| Formula | Space group | Method | Remark | Formation energy from the elements [eV per atom] |
|---|---|---|---|---|
| In2Al3AsP4 | R3m | PET-MAD-S 1.6 (machine-learned potential) | - | -0.54 |
| CH3SiNO | Pnma, #62 | SCAN+rVV10 | doubtful: it includes the strain energy of another functional's geometry | -0.37 |